1. C12H20O5 [#5]: r2SCAN+rVV10 ΔHf -0.36 eV/atom